Calculated properties

TaZn3Ga3 (space group R-3m) was studied in r2SCAN meta-GGA, where its Re ε_r at 633 nm wavelength equals 7.8 and its imaginary part of the dielectric constant at a wavelength of 633 nm equals 12. Within r2SCAN meta-GGA, AlCu9Sr2 (space group Cmmm, no. 65) is found to have an interband contribution to ε_2 at 3 eV of 6.3 and an interband contribution to ε_2 at 5 eV of 4.8. Within r2SCAN+U, WCrTlO6 (space group P312, no. 149) is found to have an average Bader volume of Tl of 15.4 Å3, an average Bader volume of Cr of 7.6 Å3, an average Bader volume of W of 8.5 Å3 and an average Bader volume of O of 12.7 Å3. BaCsAsSe4 (space group P21/m, no. 11) was studied in r2SCAN+rVV10, where its average Bader volume of Cs equals 39.2 Å3, its average Bader volume of Ba equals 27.5 Å3, its average Bader volume of As equals 17.1 Å3 and its average Bader volume of Se equals 37.9 Å3. Within r2SCAN meta-GGA, Al3Pt7 (space group C2/m, no. 12) is found to have an absorption cross section per unit volume of a small sphere in water from 400 to 700 nm of 14 μm²/μm³ and an absorption cross section per unit volume of a small sphere in water from 700 to 1350 nm of 4.5 μm²/μm³. MoSnF6 (space group P-1, no. 2) was studied in r2SCAN+U, where its number of electrons in occupied 2p states per F atom equals 5.6 and its F 2p-band center vs. VBM (occupied states) equals -4.48 eV. Within r2SCAN meta-GGA, hP12-tungsten diboride (space group P63/mmc, no. 194) is found to have an average partial charge on tungsten by Bader partitioning of 1.06 e and an average partial charge on boron by Bader partitioning of -0.53 e. Within r2SCAN meta-GGA, Ir5Sc2P2 (space group P4/mmm, no. 123) is found to have an electric field gradient V_zz at P of 3.41 ×10²¹ V/m² and a phosphorus electric field gradient (EFG) asymmetry parameter of 0.00. Within r2SCAN meta-GGA, In6Ni (space group P4/mmm, no. 123) is found to have a V/N of 23.4 Å^3/atom. tritin tetroxide (space group P42/mbc, no. 135) was studied in r2SCAN + spin-orbit coupling, where its spin splitting of the valence band equals 0.00 meV, its linear-in-k valence-band spin-splitting parameter equals 0.00 eV Å, its conduction-band spin splitting equals 0.00 meV and its k-linear conduction-band spin-splitting coefficient equals 0.00 eV Å. Within r2SCAN+rVV10, Ac2YK3Te6 (space group C2/m, no. 12) is found to have a number of electrons in occupied 5s states per Te atom of 1.7, a Te 5s-band center vs. VBM (occupied states) of -9.64 eV, a number of electrons in occupied 5p states per Te atom of 4.8 and a Te 5p-band center vs. VBM (occupied states) of -1.25 eV. ordered Ga0.375Al0.625 (space group Fmmm, no. 69) was studied in r2SCAN meta-GGA, where its interband contribution to ε_2 at 0.5 eV equals 107, its interband contribution to ε_2 at 0.75 eV equals 51, its interband contribution to ε_2 at 1 eV equals 38, its interband contribution to ε_2 at 1.25 eV equals 45, its interband contribution to ε_2 at 1.5 eV equals 41 and its interband contribution to ε_2 at 2 eV equals 21.